Calculated properties

crystal & case & functional & remark & thermodynamic threshold (T = 0 K) [eV] \\
\hline
gas-phase dissociative electron attachment e⁻ + tBuNHNH2 → NHtBu + NH2⁻ & parent molecule: tert-butylhydrazine & B2GP-PLYP-D3(BJ)//ωB97X-D3(BJ) & not checked against measurements & 1.96 \\
gas-phase dissociative ionization e⁻ + BuPO3H2 → CH3CH2CH2CH2P(O)OH + OH⁺ + 2 e⁻ & parent molecule: butylphosphonic acid & CCSD(T)//ωB97X-D3(BJ) & not checked against measurements & 18.07 \\
gas-phase DEA reaction e⁻ + AsO → As⁻ + O & - & B2GP-PLYP-D3(BJ)//ωB97X-D3(BJ) & not checked against measurements & 4.20 \\
gas-phase dissociative electron attachment e⁻ + AlMe(PH3) → Al(PH3)⁻ + CH3 & - & PBE0-D3(BJ)//ωB97X-D3(BJ) & not checked against measurements & 2.10 \\
gas-phase dipolar dissociation e⁻ + As(SiH$_{3}$) → SiH$_{3}$⁺ + As⁻ + e⁻ & - & ωB97M-V//ωB97X-D3(BJ) & not checked against measurements & 9.66 \\
gas-phase ion-pair formation e⁻ + ZrCp(NH2) → ZrCp⁺ + NH2⁻ + e⁻ & - & ωB97M-V//ωB97X-D3(BJ) & not checked against measurements & 9.10 \\
gas-phase ion-pair formation e⁻ + nOctSH → CH3CH2CH2CH2CH2CH2CH2CHSH⁺ + H⁻ + e⁻ & parent molecule: 1-octanethiol & r²SCAN-D4//ωB97X-D3(BJ) & not checked against measurements & 9.74 \\
the gas-phase dissociative electron attachment e⁻ + As(tBu) → As + tBu⁻ & - & CCSD(T)//ωB97X-D3(BJ) & not checked against measurements & 2.02 \\
gas-phase dissociative ionization e⁻ + SiH2(SMe2) → SiH(SMe2)⁺ + H + 2 e⁻ & - & CCSD(T)//ωB97X-D3(BJ) & not checked against measurements & 9.53 \\
gas-phase dissociative electron attachment e⁻ + SnCl4(NCMe) → SnCl4⁻ + MeCN & NCMe: acetonitrile & ωB97M-V//ωB97X-D3(BJ) & not checked against measurements & -2.13 \\
the gas-phase dissociative ionization e⁻ + WCl5(AsH3) → WCl4(AsH3)⁺ + Cl + 2 e⁻ & - & PBE0-D3(BJ)//ωB97X-D3(BJ) & not checked against measurements & 10.35 \\
gas-phase ion-pair formation e⁻ + GeCl3(OSiMe3) → GeCl3⁻ + OSiMe3⁺ (rearranged) + e⁻ & - & PBE0-D3(BJ)//ωB97X-D3(BJ) & not checked against measurements & 6.53 \\
TiF⁺ + H + 2e⁻ channel in electron ionization of gaseous TiHF & - & r²SCAN-D4//ωB97X-D3(BJ) & not checked against measurements & 9.87 \\
gas-phase ion-pair formation e⁻ + MoCp2Cl → MoCpCl⁺ + Cp⁻ + e⁻ & - & PBE0-D3(BJ)//ωB97X-D3(BJ) & not checked against measurements & 8.26 \\
gas-phase dissociative electron attachment e⁻ + GeCl2(NEtMe) → GeCl2 + NEtMe⁻ & - & r²SCAN-D4//ωB97X-D3(BJ) & not checked against measurements & 0.73 \\
gas-phase ion-pair formation e⁻ + SiCl3(OPh) → SiCl2(OPh)⁺ + Cl⁻ + e⁻ & - & ωB97M-V//ωB97X-D3(BJ) & not checked against measurements & 8.44 \\
gas-phase dissociative electron attachment e⁻ + GaMe2(NCO) → GaMe(NCO) + CH3⁻ & - & CCSD(T)//ωB97X-D3(BJ) & not checked against measurements & 3.21 \\
gas-phase dissociative electron attachment e⁻ + MoMeCl3 → MoCl3 + CH3⁻ & - & B2GP-PLYP-D3(BJ)//ωB97X-D3(BJ) & not checked against measurements & 2.37 \\
gas-phase dissociative ionization e⁻ + AlMe2(OSiH3) → AlMe(OSiH3) + CH3⁺ + 2 e⁻ & - & ωB97M-V//ωB97X-D3(BJ) & not checked against measurements & 13.36 \\
the gas-phase ion-pair formation e⁻ + GaMe2(GeH3) → GaMe2⁺ + GeH3⁻ + e⁻ & - & PBE0-D3(BJ)//ωB97X-D3(BJ) & not checked against measurements & 7.18 \\
gas-phase dissociative electron attachment e⁻ + In(NHMe) → In⁻ + NHMe & - & PBE0-D3(BJ)//ωB97X-D3(BJ) & not checked against measurements; an atom's spin-orbit lowering may be too small & 2.21 \\
dissociative (e,2e) ionization of gas-phase AuCl(C$_{2}$H$_{4}$) to C$_{2}$H$_{4}$⁺ and neutral AuCl & - & B2GP-PLYP-D3(BJ)//ωB97X-D3(BJ) & not checked against measurements & 12.46 \\
gas-phase dissociative electron attachment e⁻ + ZnMe → Zn + CH3⁻ & - & B2GP-PLYP-D3(BJ)//ωB97X-D3(BJ) & not checked against measurements & 0.66 \\
gas-phase dissociative electron attachment e⁻ + GaMe(NH2)2 → GaMe(NH2) + NH2⁻ & - & CCSD(T)//ωB97X-D3(BJ) & not checked against measurements & 3.22 \\
the gas-phase dissociative ionization e⁻ + IrCp(PH3) → IrCp + PH3⁺ + 2 e⁻ & - & B2GP-PLYP-D3(BJ)//ωB97X-D3(BJ) & not checked against measurements & 12.22 \\
dissociative electron capture by gaseous TiF$_{3}$(OH) to give TiF$_{2}$(OH)⁻ and atomic fluorine & - & B2GP-PLYP-D3(BJ)//ωB97X-D3(BJ) & not checked against measurements & 5.14 \\
the gas-phase dissociative electron attachment e⁻ + ZnCl(NC4H8) → Zn(NC4H8) + Cl⁻ & ligand: pyrrolidino & PBE0-D3(BJ)//ωB97X-D3(BJ) & not checked against measurements & 0.99 \\
gas-phase electron-impact dissociative ionization Al(CF$_{3}$)Cl$_{2}$ + e⁻ → Cl⁺ + Al(CF$_{3}$)Cl + 2e⁻ & - & r²SCAN-D4//ωB97X-D3(BJ) & not checked against measurements & 17.93 \\
the gas-phase dissociative ionization e⁻ + SnMe2F2 → SnMeF2 + CH3⁺ + 2 e⁻ & - & r²SCAN-D4//ωB97X-D3(BJ) & not checked against measurements & 12.79 \\
gas-phase dissociative electron attachment e⁻ + Ni(MeCp)(allyl) → Ni(MeCp)⁻ + allyl & - & PBE0-D3(BJ)//ωB97X-D3(BJ) & not checked against measurements; a ground state's spin is unsure & 2.22 \\
SiH$_{3}$NSiH$_{2}$⁺ + H + 2e⁻ channel in electron ionization of gaseous NSi$_{2}$H$_{6}$ & parent molecule: disilylaminyl radical & CCSD(T)//ωB97X-D3(BJ) & not checked against measurements & 10.60 \\
gas-phase dissociative electron attachment e⁻ + 2-C5F8 → CF3CFCCCF3 + F⁻ & parent molecule: octafluoro-2-pentyne & PBE0-D3(BJ)//ωB97X-D3(BJ) & not checked against measurements & 0.95 \\